formula & symmetry & case & method & remark & result \\
\hline
interstitial H in amorphous Ga-Sn oxide (Ga:Sn = 1:1) & - & mean over sites & DFT (r2SCAN) & a learned potential made the glass; not checked against measurements; leaves out levels buried in the valence band, so may be too shallow; some of its traps are shallow in r2SCAN, and may ionise in a larger cell & filled Kohn-Sham defect level relative to the conduction band minimum, charge -1, as a hydroxyl beside two trapped electrons -0.33 eV \\
Ru & P63/mmc & ordered alloy with Si on 1 of 16 Ru sites, neutral Ru15Si cell of symmetry P-6m2, in tension along [0001], other stresses relaxed & DFT (r2SCAN) & run without spin, though a magnetic state lies lower at the highest stress & lateral strain normal to both the tensile axis and [2-1-10] at 1% elongation -0.3 %; lateral strain normal to both the tensile axis and [2-1-10] at 2.5% elongation -0.6 %; lateral strain normal to both the tensile axis and [2-1-10] at 5% elongation -1.1 %; lateral strain normal to both the tensile axis and [2-1-10] at 7.5% elongation -1.6 %; lateral strain normal to both the tensile axis and [2-1-10] at 8.8% elongation -1.8 %; lateral strain normal to both the tensile axis and [2-1-10] at 10% elongation -2.0 % \\
gallium nitride (GaN) & P63mc & Ga primary knock-on atom (PKA), wurtzite structure, bonded to 4 N, 192-atom cell at 0 K, kicked along [0.91 -0.22 -0.69 -1], 48° from pointing at a bonded neighbour, on a line that passes 0.9 Å from the N atom 4.5 Å ahead, one trajectory after a recoil of 29.7 eV & r2SCAN molecular dynamics & - & kinetic energy of the primary knock-on atom at 6.21 fs 27.13 eV; kinetic energy of the primary knock-on atom at 8.72 fs 25.24 eV; kinetic energy of the primary knock-on atom at 11.3 fs 23.39 eV; kinetic energy of the primary knock-on atom at 18.16 fs 19.12 eV; kinetic energy of the primary knock-on atom at 25.73 fs 14.70 eV; kinetic energy of the primary knock-on atom at 38.07 fs 10.11 eV \\
bare Cu(111) surface & - & C atom (bonded to H and 2 C, and to Cu of the surface; one of 2 alike) of intact adsorbed tricarbonyl(1,3-cyclohexadiene)ruthenium, coverage 1.14 per nm² & r2SCAN ΔSCF on r2SCAN+rVV10 geometries & its lab check passed, but had no case like this; partly dissociated, with a bond stretched by over 18%; at best metastable, as a reacted form is lower & BE(C 1s) relative to the Fermi edge with single-line experimental calibration 283.74 eV \\
silicon (100) surface in the 2×1 reconstruction with one chlorine atom at each end of every dimer & - & etch step (*O)2(*SiCl)SiCl + Cl2(g) → (*O)2SiCl2 + *SiCl2 (Cl2 breaking the Si-Si dimer bond; O inserted in two of its back bonds), 1.18 nm² cell & r2SCAN+rVV10 & - & dipole change Δμ per cell along the outward surface normal (TS minus starting surface) -0.03 e Å; out-of-plane dipole change per cell with the reaction products still adsorbed (relative to the surface before reaction, positive outwards) 0.09 e Å \\
beta-gallium oxide & C2/m & pair made of Zn on the Ga site and Be on the Ga site (ZnGa–BeGa), in its lowest form at each charge & DFT (r2SCAN) & the pair may not be bound; not checked against measurements & lowest diagonal component of the elastic dipole tensor in its principal axes, for charge state -2 and a Fermi level at the valence band edge (positive if it swells the crystal) -4.0 eV; middle eigenvalue of the elastic dipole tensor, charge state -2, EF at the valence band maximum (positive for lattice expansion) -3.6 eV; maximum eigenvalue of the elastic dipole tensor Pij for q = -2 and EF = E_VBM (positive = expansive) -1.2 eV \\
WO2* → WO* + O* on Si-terminated tetragonal WSi2(112) with 16.9 preadsorbed Si atoms/nm² & - & 1.24 nm² cell & optB88-vdW//rev-vdW-DF2 & the same calculation in rev-vdW-DF2 missed its lab check on clean surfaces' barriers; the surface itself rearranges; the layer rearranges into a lower form than its reference; the layer has a lower arrangement that the search missed & Ea of the reverse step, with the products adsorbed apart as the reference 1.07 eV \\
amorphous SiO2 film surface carrying 4.1 fluorine atoms per nm² & - & etch step (*O)SiF3 + CF3(g) → *O• + SiF3(CF3)(g) (CF3• breaking the last Si-O back bond, from the Si side; once the site has reacted with 1 HF), at a site where one Si atom starts bonded to F at 1.56, F at 1.56, F at 1.57, O at 1.60 Å, 1.45 nm² cell & transition-state theory on RPBE//r2SCAN+rVV10 & r2SCAN+rVV10 missed its lab check on barriers; one patch of a glass that a learned potential made; one site of one small amorphous model; semilocal DFT tends to lower or remove radicals' barriers; the surface is metastable, as it has a lower form & common logarithm of the reaction frequency per free site in s⁻¹ at 25 °C, gas supplied at 1 Torr -44.3; common logarithm of the reaction frequency per free site in s⁻¹ at 250 °C, gas supplied at 1 Torr -24.7; common logarithm of the reaction frequency per free site in s⁻¹ at 600 °C, gas supplied at 1 Torr -14.0 \\
GaAs(100)-(2×2) terminated by As dimers each carrying one H & - & etch step *Ga + *AsH + HF(g) + NH3(g) → *Ga-F + *AsH-H + NH3(g) (HF splitting its H-F bond over Ga and AsH, with NH3 as the proton's relay), 1.28 nm² cell & r2SCAN+rVV10 & the saddle covers only a later part of the step & ΔE_ZPE for the barrier measured from the adsorbed state -0.10 eV; ΔZPE‡ (separated reactants → TS) 0.05 eV \\
fluorinated alpha-Al2O3(0001), 10.2 F/nm² & - & reaction Al* + F* + SiCl4(g) → AlCl* + SiFCl3(g) at a top Al atom (originally bonded to 3 F and 3 O), in a rebuilt form of the surface, 1.37 nm² cell & r2SCAN+rVV10 & not checked against measurements; the surface has many rebuilt forms, and lower ones may exist & energy of reaction for ligand uptake -0.52 eV \\
the reaction Zr(MeCp)2(CH3)* → Zr(MeCp)(CH3)* + (MeCp)* on Si-terminated ZrSi2(021) (axes c < a < b) & - & - & r2SCAN+rVV10//rev-vdW-DF2 & the same calculation in rev-vdW-DF2 missed its lab check; DFT didn't follow the whole path; further bonds break past the saddle & forward barrier Ea,fwd, referenced to the adsorbed reactant 1.04 eV \\
dissociation of adsorbed CH3N(C)CH2CNCH into adsorbed CH3N(C)CH2CNC and H on Co(0001) & - & - & r2SCAN+rVV10//rev-vdW-DF2 & not checked against measurements; its magnetic state may differ from rev-vdW-DF2's & reaction energy with each species adsorbed separately -0.15 eV \\
Mo(111) with subsurface interstitial H & - & 1.9 H atoms/nm², most stable site up to 2.15 Å deep & r2SCAN+rVV10 on rescaled rev-vdW-DF2 geometries & the same calculation in rev-vdW-DF2 missed its lab check on pure metals & absorption energy of H relative to ½ H2(g) (negative = exothermic) 0.45 eV; ΔE vs. H(ads) 1.15 eV \\
titanium carbide (TiC) & Fm-3m & Bi on the C site (BiC), rich limits set by the pure elements or spontaneous vacancies, ignoring other compounds & RPBE on r2SCAN geometries & not checked against measurements & dissolution energy of Bi from bulk Bi (Ti-rich) 7.47 eV; dissolution energy of Bi from bulk Bi (C-rich) 7.97 eV \\
hydroxyl-covered monoclinic ZrO2(-111) with a bridging OH density of 4.5 × 10¹⁴ cm⁻² & - & surface Zr atom (bonded to 6 O, and to O of the adsorbate; 1.2 Å below the adsorbate-free surface's top heavy atom) beside adsorbed atomic O, coverage 0.75 per nm² & r2SCAN ΔSCF on r2SCAN+rVV10 geometries & its lab check passed, but had no case like this; its calibration, in a metal, may not carry over; a bond of the surface opens; less sure for a transition metal in a compound & EB(Zr 3d5/2) (adsorbate-free surface E_vac = 0, calibrated to one experimental line) 186.61 eV \\
Ge(111), with one F on each top Ge atom & - & etch step (*Ge)3GeF + Cl2(g) → (*Ge)2GeClF + *GeCl (Cl2 breaking the Ge-Ge back bond), 1.25 nm² cell & HSE06-D3(BJ)//r2SCAN+rVV10 & not checked against measurements; a ligand bridges two atoms, which the equation doesn't show; other bonds change too & reaction energy from the separated reactants to the product -0.77 eV \\